Simulation summary

We ran rev-vdW-DF2 on the H-covered Mo(111) surface (H at a coverage of 9.7 × 10¹⁸ atoms m⁻²) (remark: this method missed its lab check on pure metals) and found that its mean adsorption energy per H atom (H taken from gaseous ½ H2, negative if exothermic) is -0.55 eV.

When a layer of atomic H on the Ni-terminated δ-Ni2Si(100) surface (axis setting b < a < c, H density 9.6 atoms nm⁻²) is calculated with r2SCAN+rVV10 on rescaled rev-vdW-DF2 geometries (remark: the same calculation in rev-vdW-DF2 missed its lab check on pure metals; the clean slab may be magnetic; metastable, as a structure with two adatoms bonded lies lower), the mean adsorption energy per H atom (H taken from gaseous ½ H2, negative if exothermic) is -0.34 eV.

We ran r2SCAN+rVV10 on rescaled rev-vdW-DF2 geometries on a layer of atomically adsorbed H on the Ti5Si3(0001) face terminated by both Si and Ti (H at a coverage of 10.4 × 10¹⁸ atoms m⁻²) (remark: the same calculation in rev-vdW-DF2 missed its lab check on pure metals; the slab may have a lower magnetic state) and found that its mean adsorption energy per H atom (H taken from gaseous ½ H2, negative if exothermic) is -0.41 eV.